DFT results

Calculations on Sr3ZnPdO6 (R-3c) (at 300 K) with r²SCAN yield a cubic forces at classical thermal displacements percent of harmonic of 15, a four phonon percent of heat carrying phonons scattering of 11 and a tunnelling percent of conductivity of 24.
Calculations on mobile electrons in scandium tin niobium oxide (ScSnNbO6) (P42nm, no. 102) with HSE06+SOC yield a Seebeck coefficient at 600 K (doping 1e+18 per cm³) of -620 μV/K, a Seebeck coefficient at 600 K (doping 1e+19 per cm³) of -423 μV/K, a Seebeck coefficient at 600 K (doping 1e+20 per cm³) of -232 μV/K and a Seebeck coefficient at 600 K (doping 1e+21 per cm³) of -88 μV/K.